| Formula | Space group | System | Method | Remark | Result |
|---|---|---|---|---|---|
| Ca2CdO2I2 | C2/m, monoclinic | - | DFT-PBEsol | - | lowest zone-center optical phonon frequency (negative if imaginary) 53.64 cm⁻¹; strong-absorption onset (α = 10 μm⁻¹) 3.726 eV; 589 nm reflectivity 17.28 %; optical constant n at 589 nm 2.423; k (589 nm) 0.000; optical constant n at 193 nm 2.052 |
| ordered MoTa0.5Nb0.5As3 | Cm, monoclinic | - | HISS | - | DOS near EF (about ±0.2 eV) 0.295 states/eV per atom |
| Pb2SnSTeSe | Cm, monoclinic | - | r2SCANh | - | calculated band-gap energy 0.99 eV |
| Ba5Mg | P-62m, hexagonal | - | DFT-HSE06 | without LO-TO splitting | ω_max(Γ) 85 cm⁻¹ |
| CsY2TlTe4 | P-6m2, hexagonal | (0001)-plane biaxial strain: -1.2% | DFT-HSE06 | - | cell parameter a 4.424 Å; c lattice constant 17.25 Å; density ρ 5.825 g/cm^3; mean distance to the closest neighbouring atom 3.223 Å; shortest Tl–neighbor distance in the first coordination shell 3.489 Å; distance from thallium to the furthest atom in its first coordination sphere 3.489 Å |
| Nb4Al3 | I4/mmm, tetragonal | +3% biaxial strain in (001), no Poisson relaxation | DFT-PBEsol | - | calculated band-gap energy 0.00 eV |
| SnBi2HfO6 | R3, rhombohedral | - | DFT-PBEsol | - | elastic stiffness coefficient c13 45.04 GPa; elastic stiffness coefficient c33 58.95 GPa; elastic stiffness coefficient c44 23.11 GPa; Poisson's ratio from the Hill-averaged bulk and shear moduli 0.392; longitudinal wave speed cL in a polycrystal 3.323 km s⁻¹; speed of sound (shear waves, polycrystal) 1.401 km s⁻¹ |
| Cr2Fe2PtNi3 | I4mm | - | PBEsol+DMFT | - | calculated band-gap energy 0.00 eV |